At the DFT-r2SCAN level, the (010) surface of Sr2N2F (C2/c, monoclinic) (4.2 Å thick layer) shows a density of states within about 0.2 eV of the Fermi level of 0.851 states/eV per atom.
According to rVV10, the (110) surface of Ru2AlSi (P4/mmm) (8.3 Å film) (remark: doubtful) has a density of states within about 0.2 eV of the Fermi level of 0.627 states/eV per atom.
At the DFT-PBEsol level, the (100) surface of HfTaNb (I4mm, tetragonal) (8.4 Å thick layer) shows a density of states within about 0.2 eV of the Fermi level of 1.281 states/eV per atom.
According to DFT-r2SCAN, the (10-10) surface of La3IrPd2Sn3 (P-62m, hexagonal) (19.6 Å thick layer) has a density of states within about 0.2 eV of the Fermi level of 0.398 states/eV per atom.
At the rev-vdW-DF2 level, IrRh3 (I4/mmm, tetragonal) shows a density of states within about 0.2 eV of the Fermi level of 1.133 states/eV per atom and a mean Fermi velocity of 4.957 10⁵ m/s.
According to DFT-PBEsol, a (110) film of Ru2CoCuAl4 (about 8 Å thick, with Ni for the outermost Al) has a density of states within about 0.2 eV of the Fermi level of 1.192 states/eV per atom, a spin polarisation near the Fermi level of -21.17 % and a largest spin moment on one atom of 1.329 μB.
At the DFT-PBEsol level, Ba3Pd2Ga2 (Immm, orthorhombic) shows a density of states within about 0.2 eV of the Fermi level of 0.600 states/eV per atom.
According to DFT (LDA), Y5Ru4Ni (P4/mmm, tetragonal) has a density of states within about 0.2 eV of the Fermi level of 0.628 states/eV per atom.
According to DFT-HSE06, the (100) surface of TiTaCu (P4/nmm, tetragonal) (6.4 Å thick layer) has a density of states within about 0.2 eV of the Fermi level of 0.639 states/eV per atom.
At the DFT-HSE06 level, the (11-20) surface of WTiSiC3 (P3m1, trigonal) (9.5 Å thick layer) shows a density of states within about 0.2 eV of the Fermi level of 0.167 states/eV per atom.
According to BEEF-vdW, IrSi (P2_1/c, monoclinic) has a density of states within about 0.2 eV of the Fermi level of 0.107 states/eV per atom.
At the DFT-PBEsol level, Sc3Au2Cu (P4/mmm) shows a density of states within about 0.2 eV of the Fermi level of 0.746 states/eV per atom.
At the vdW-DF3-opt1 level, the (111) surface of L12 TaRh3 (Pm-3m, cubic) (4.4 Å thick layer) shows a density of states within about 0.2 eV of the Fermi level of 1.096 states/eV per atom.
At the DFT-PBEsol level, the (100) surface of ZrS (P4/nmm, tetragonal) (5.4 Å thick layer) (remark: doubtful: the cell's symmetry or starting geometry may have kept it from a lower structure) shows a density of states within about 0.2 eV of the Fermi level of 0.985 states/eV per atom.
At the DFT (LDA) level, PtPd (P-6m2, hexagonal) shows a density of states within about 0.2 eV of the Fermi level of 2.067 states/eV per atom and a mean Fermi velocity of 2.837 10⁵ m/s.
According to r2SCAN+rVV10, Sc3CoAl3Sn2 (P-62m, hexagonal) has a density of states within about 0.2 eV of the Fermi level of 0.333 states/eV per atom.
At the DFT-r2SCAN level, the (110) surface of RuRhAlSi (F-43m, cubic) (10.4 Å thick layer) shows a density of states within about 0.2 eV of the Fermi level of 0.351 states/eV per atom.
At the DFT-HSE06 level, the (001) surface of Ta2Nb2Ru (I4/mmm, tetragonal) (16.3 Å thick layer) shows a density of states within about 0.2 eV of the Fermi level of 0.870 states/eV per atom.
At the DFT-r2SCAN level, the (11-20) surface of HfPdNiAl (P-6m2, hexagonal) (10.4 Å thick layer) shows a density of states within about 0.2 eV of the Fermi level of 0.575 states/eV per atom.
According to DFT-HSE06, the (001) surface of Pd3Ni2 (C2/c, monoclinic) (8.6 Å thick layer) has a density of states within about 0.2 eV of the Fermi level of 0.259 states/eV per atom, a spin polarisation near the Fermi level of -18.99 % and a largest spin moment on one atom of 1.483 μB.
According to r2SCAN+rVV10, the (001) surface of LaNiAu2 (Cmcm) (7.5 Å film) has a density of states within about 0.2 eV of the Fermi level of 0.624 states/eV per atom.
According to DFT (LDA), the (100) surface of IrCo7Ni2 (C2/m, monoclinic) (18.7 Å thick layer) has a density of states within about 0.2 eV of the Fermi level of 1.367 states/eV per atom, a spin polarisation near the Fermi level of -48.63 % and a largest spin moment on one atom of 1.787 μB.
According to r2SCAN+D3(BJ)-ATM, the (010) surface of V5Si (Cmmm, orthorhombic) (12.2 Å thick layer) has a density of states within about 0.2 eV of the Fermi level of 1.063 states/eV per atom.
According to DFT-PBEsol, a (101)-oriented slab of La3Ta2N6 (thickness ≈ 12 Å, Cr substituted for the outermost Ta) has a density of states within about 0.2 eV of the Fermi level of 0.215 states/eV per atom, a spin polarisation near the Fermi level of 58.01 % and a largest spin moment on one atom of 1.499 μB.
According to DFT-r2SCAN, the (101) surface of Mg3Au2In (P4/mmm, tetragonal) (12.5 Å thick layer) has a density of states within about 0.2 eV of the Fermi level of 0.321 states/eV per atom.
According to DFT-PBEsol, the (11-20) surface of Ni3Au2CuSn6 (P-31m) (7.0 Å film) has a density of states within about 0.2 eV of the Fermi level of 0.561 states/eV per atom.
According to HSEsol+SOC, Sc3Sb2S (P-3m1, trigonal) has a density of states within about 0.2 eV of the Fermi level of 0.268 states/eV per atom.
At the DFT-r2SCAN level, Sr3Ca4 (I4/mmm, tetragonal) shows a density of states within about 0.2 eV of the Fermi level of 1.379 states/eV per atom.
According to optPBE-vdW, the (100) surface of RuCo2Ni2 (C2/m) (3.6 Å film) has a density of states within about 0.2 eV of the Fermi level of 1.548 states/eV per atom, a spin polarisation near the Fermi level of -51.73 % and a largest spin moment on one atom of 1.630 μB.
At the HISS+SOC level, the (110) surface of Y2Pt2In3 (C2/m) (11.9 Å film) shows a density of states within about 0.2 eV of the Fermi level of 0.478 states/eV per atom.
At the DFT-HSE06 level, Zr2NiP2 (P6_3/mmc, hexagonal) shows a density of states within about 0.2 eV of the Fermi level of 0.142 states/eV per atom.
According to DFT-PBEsol, the (100) surface of TiSiSb (P4/nmm, tetragonal) (9.0 Å thick layer) (remark: doubtful: the k-mesh, or the interpolation on it, may be too coarse) has a density of states within about 0.2 eV of the Fermi level of 0.730 states/eV per atom.